Simulation summary

| Crystal | Symmetry | System | Functional | Formation energy from the elements [eV per atom] | lab value |
|---|---|---|---|---|---|
| monoclinic LiV₂O₄ | No. 4 | - | r²SCAN+U | -2.44 | - |
| Hf5Ni8Ir2Pt5 | P4/mmm | - | DFT-r2SCAN | -0.77 | - |
| cubic PbSe | No. 199 | - | DFT-PBE | -0.33 | PbSe (Fm-3m): formation enthalpy -23.9 kcal/mol (298 K) |
| orthorhombic Ta₂B | No. 63 | - | DFT-PBE | -0.55 | - |
| cubic GaTa₄Te₄S₄ | No. 216 | - | DFT-PBE | -0.70 | - |
| SrGa4As4 | P-3m1 | - | DFT-PBE | -0.49 | - |
| Cs2AgCuCl6 | I4/mmm | - | DFT-HSE06 | -1.20 | - |
| monoclinic CsTiF₅ | No. 12 | - | DFT-r2SCAN | -3.56 | - |
| orthorhombic In₂PS | No. 38 | - | DFT-r2SCAN | -0.51 | - |
| trigonal Sc₂Ti₃B₄N₃ | No. 164 | - | DFT-PBE | -1.43 | - |
| tetragonal TiWBr₆ | No. 84 | - | r²SCAN+U | -1.00 | - |
| orthorhombic Lu₃BO₆ | No. 36 | - | PBE0 | -3.38 | - |
| SrIn2Ta2O7 | C2/m | - | r²SCAN+rVV10 | -2.65 | - |
| orthorhombic FeVO₄ | No. 30 | - | DFT-r2SCAN | -2.13 | FeVO4 (P-1): formation enthalpy -277.72 kcal/mol, or -2.0072 eV/atom (298 K) |
| tetragonal NaBeP | No. 129 | - | r²SCAN+rVV10 | -0.56 | - |
| hexagonal BaTaSbO₆ | No. 188 | - | DFT-r2SCAN | -2.64 | - |
| monoclinic CH₄O₂Se | No. 4 | - | r²SCAN+D4 | -0.46 | - |
| rhombohedral TlTmSe₂ | No. 166 | - | r²SCAN+rVV10 | -1.59 | - |
| triclinic NbVOF₅ | No. 1 | - | r²SCAN+U | -3.20 | - |
| MnRe2O8 | P-3m1 | - | r²SCAN+rVV10 | -1.84 | - |
| tetragonal CrMnSn₄ | No. 125 | - | DFT-r2SCAN | 0.08 | - |
| Rb2NaAu3As2 | P21/m | - | r²SCAN+rVV10 | -0.49 | - |
| orthorhombic ReOs | No. 51 | spin-restricted | DFT-r2SCAN | -0.10 | - |
| monoclinic Tb₂MgCoO₆ | No. 14 | - | r²SCAN+U | -2.92 | - |